First-principles data

r²SCAN+rVV10 gives an inhibitor layer of acetic acid (bound by AcOH + OH* → C2H3O2* + H2O) on amorphous Al2O3 with 7.2 OH per nm² (1.11 nm² cell, 0.9 molecules per nm²) (remark: one patch of a glass that a learned potential made; the slab has a lower form) a mean d(O-Al) of the bonds to the surface of 1.99 angstrom, a Bader charge of the largest adsorbed moiety of a molecule, averaged over the molecules of -0.90 e and an inhibitor-induced change in the dipole moment of the cell, relative to the uninhibited surface, positive if its positive end points away from the surface of 0.40 e Å.